Q: What does PBEsol give for TiPt$_2$CoSi$_4$ in Pm, #6 (remark: doubtful: it includes the strain energy of another functional's geometry)?
A: The heat of formation is -0.59 eV per atom.

Task: estimate the MACE-MPA-0 (machine-learned potential) result for CoGe in P63/mmc.
Answer: heat of formation 0.21 eV per atom

Q: What does PBEsol give for MnNiP$_2$ in P-3m1, #164?
A: The heat of formation is -0.54 eV per atom.

Q: What does PBEsol give for Sn$_6$C$_5$Ge in Pmm2, #25?
A: The heat of formation is 0.73 eV per atom.

Q: What does LDA+SOC give for SiGa in Fm-3m (remark: doubtful: it includes the strain energy of another functional's geometry)?
A: The heat of formation is 0.26 eV per atom.

Task: estimate the PBE result for L12 Pt$_3$In.
Answer: heat of formation -0.34 eV per atom

Task: estimate the PBE+D3(BJ)-ATM result for CuGaSSe in P3m1, #156.
Answer: heat of formation -0.22 eV per atom

Q: What does PET-OMat-S (machine-learned potential) give for HfZr$_2$N$_3$ in Cmcm, #63?
A: The heat of formation is -1.82 eV per atom.

Task: estimate the r2SCAN+rVV10 result for W$_2$S$_3$Te in P3m1, #156 (remark: doubtful: it includes the strain energy of another functional's geometry).
Answer: heat of formation -0.68 eV per atom

Task: estimate the r2SCAN+SOC result for ScInS2Te in Imm2 (remark: doubtful: it includes the strain energy of another functional's geometry).
Answer: heat of formation -1.13 eV per atom

Task: estimate the PBEsol result for LiAgH2O2 in Pm.
Answer: heat of formation -0.96 eV per atom

Q: What does PBE give for GeBiSb$_3$S$_7$ in P3m1, #156 (remark: doubtful: it includes the strain energy of another functional's geometry)?
A: The heat of formation is -0.29 eV per atom.

Q: What does PBEsol give for TaNb$_7$C$_4$N$_4$ in C2, #5?
A: The heat of formation is -0.83 eV per atom.

Task: estimate the MS2 result for SiC in Pmm2, #25 (remark: doubtful: it includes the strain energy of another functional's geometry).
Answer: heat of formation 0.90 eV per atom
Measurements on SiC (phase not stated) find a formation enthalpy of -66.2 kJ/mol (298 K).

Q: What does rSCAN give for Au$_2$SrSnO$_4$ in P-3m1, #164 (remark: doubtful: it includes the strain energy of another functional's geometry)?
A: The heat of formation is -1.18 eV per atom.

Task: estimate the r2SCAN result for Ta$_2$Rh in I4/mcm, #140.
Answer: heat of formation -0.32 eV per atom

Q: What does PBEsol give for Sr$_2$WO$_5$ in Pnma, #62 (remark: doubtful: it includes the strain energy of another functional's geometry)?
A: The heat of formation is -2.78 eV per atom.

Q: What does r2SCAN+rVV10 give for WMo$_3$S$_3$Se$_5$ in Pm, #6 (remark: doubtful: it includes the strain energy of another functional's geometry)?
A: The heat of formation is -0.82 eV per atom.

Task: estimate the PBE result for Pb$_2$Sn$_2$SeTe$_3$ in P4/mmm, #123.
Answer: heat of formation -0.36 eV per atom

Q: What does PET-OMAD-S (machine-learned potential) give for NbTaAl$_{10}$ in R-3, #148?
A: The heat of formation is -0.21 eV per atom.

Q: What does PBE give for Ag$_2$PbTiO$_4$ in I-4m2, #119?
A: The heat of formation is -1.19 eV per atom.

Q: What does LDA give for Mg$_2$ScTa in Pmm2, #25?
A: The heat of formation is 0.26 eV per atom.

Task: estimate the PBEsol result for ZnTe in P63mc (started as P63mc (form 2)).
Answer: heat of formation -0.39 eV per atom
Measurements on ZnTe (zincblende, F-43m) find a formation enthalpy of -119.2 kJ/mol (298 K).

Q: What does MACE-MPA-0 (machine-learned potential) give for GeZr2SiO8 in Cmm2?
A: The heat of formation is -2.76 eV per atom.